DFT results

diffusion of the pair of substitutional B and a vacancy on Si sites along the coincidence interface of tetragonal MoSi2(110) with Ti-terminated TiN(111), matched at 4:9 surface cells, rotated by 0.1°, TiN strained by 0.9% and 0.6%; r2SCAN meta-GGA (remark: this method missed its lab check; an idealized interface); segregation energy from the same defect in bulk MoSi2 (negative if bound) -1.76 eV
diffusion of the pair of substitutional Co and a vacancy on Si sites along the (114)[1-10] symmetric tilt grain boundary in C11b MoSi2; r2SCAN meta-GGA (remark: not checked against measurements; may be too low, as the bulk's cell is small); segregation energy from the same defect in bulk MoSi2 (negative if bound) -5.23 eV